DFT results

Cu3Sc3SiSe8 (space group P-4), -1.2% biaxial strain in the (001) plane by r²SCAN -> strain energy E_s 0.674 meV atom⁻¹, average in-plane normal stress (+ tensile, − compressive) -0.370 GPa